First-principles data

With DFT-LDA, we obtain for the (10-10) surface of LaOs [P63/mmc] a work function of 2.53 eV.
Calculations on the (01-18) rhombohedral MgTi3C2N2 surface [R-3m, no. 166] with r2SCAN meta-GGA yield a work function of 4.01 eV.
Calculations on the (0001) trigonal NaTh2Ga2Ge2N2 surface [P-3m1, no. 164] with r2SCAN meta-GGA yield a work function of 2.71 eV.
With r2SCAN meta-GGA, we obtain for the (201) surface of FeGa [P4/mmm] a work function of 4.24 eV.
Calculations on the (151) orthorhombic HfGeSi surface [Cmcm, no. 63] with r2SCAN meta-GGA yield a work function of 4.37 eV.
With r2SCAN meta-GGA, we obtain for the (101) monoclinic MnFeCo surface [P21/m, no. 11] a work function of 3.93 eV.
Calculations on the (110) orthorhombic Hf3Pt3CuInSn2 surface [Imm2, no. 44] with r2SCAN meta-GGA yield a work function of 4.05 eV.
With r2SCAN meta-GGA, we obtain for the (111) cubic ZrTc surface [Pm-3m, no. 221] a work function of 3.79 eV.
Calculations on the (10-11) hexagonal ZrNbC2 surface [P63/mmc, no. 194] with r2SCAN meta-GGA yield a work function of 3.68 eV.
With r2SCAN meta-GGA, we obtain for the (210) surface of Mo2GaB2 [P4/mbm] a work function of 4.69 eV.
Calculations on the (10-13) trigonal Mg2ZrN2 surface [P-3m1, no. 164] with r²SCAN+rVV10 yield a work function of 3.24 eV.
With r2SCAN meta-GGA, we obtain for the (331) cubic Hf2RePt surface [Fm-3m, no. 225] a work function of 4.11 eV.
With r2SCAN meta-GGA, we obtain for the (20-21) hexagonal Ti3Si surface [P63/mmc, no. 194] a work function of 4.09 eV.
With r2SCAN meta-GGA, we obtain for the (110) tetragonal CaThBi2 surface [P4/mmm, no. 123] a work function of 4.08 eV.
With r2SCAN meta-GGA, we obtain for the (001) tetragonal CaNi2Ga2 surface [I4/mmm, no. 139] a work function of 2.35 eV.
Calculations on the (114) tetragonal Nb3Al2C2 surface [I4/mmm, no. 139] with r2SCAN meta-GGA yield a work function of 3.91 eV.
With r2SCAN meta-GGA, we obtain for the (10-1) surface of Ti6N5 [C2/m] a work function of 2.95 eV.
With r2SCAN meta-GGA, we obtain for the (031) orthorhombic Nb3N surface [Pnma, no. 62] a work function of 4.09 eV.
With r2SCAN meta-GGA, we obtain for the (210) surface of B20 FeGe [P213] a work function of 4.53 eV.
With r2SCAN meta-GGA, we obtain for the (110) cubic YHfIr2 surface [Fm-3m, no. 225] a work function of 3.73 eV.
With r2SCAN meta-GGA, we obtain for the (10-10) surface of Zr6Ru6OsAl [R-3] a work function of 3.91 eV.
Calculations on the (12-2) monoclinic Pt14CuGe surface [P2/m, no. 10] with r2SCAN meta-GGA yield a work function of 5.57 eV.
Calculations on the (11-20) hexagonal Mg2PtIn surface [P63/mmc, no. 194] with r2SCAN meta-GGA yield a work function of 4.31 eV.
Calculations on the (010) orthorhombic ThRu2Ga2 surface [Fddd, no. 70] with r2SCAN meta-GGA yield a work function of 4.16 eV.
Calculations on the (100) monoclinic AuAl surface [P21/m, no. 11] with DFT-LDA yield a work function of 4.78 eV.
Calculations on the (110) B2 CoAl surface with r2SCAN meta-GGA yield a work function of 4.99 eV.
With r2SCAN meta-GGA, we obtain for the (10-12) hexagonal FeNi5Ge3 surface [P63/mcm, no. 193] a work function of 4.54 eV.
With r2SCAN meta-GGA, we obtain for the (0001) hexagonal SnTa3S6 surface [P63/mcm, no. 193] a work function of 4.21 eV.
With r2SCAN meta-GGA, we obtain for the (331) cubic Co2NbGa surface [Fm-3m, no. 225] a work function of 4.48 eV.
Calculations on the (100) surface of NiRh2Bi6 [P21/c] (no spin) with r2SCAN meta-GGA yield a work function of 4.02 eV.
Calculations on the (11-20) rhombohedral Mn7Ni8Al5 surface [R3m, no. 160] with r2SCAN meta-GGA yield a work function of 4.63 eV.
With r²SCAN+rVV10, we obtain for the (100) NaCl-type LaO surface a work function of 2.67 eV.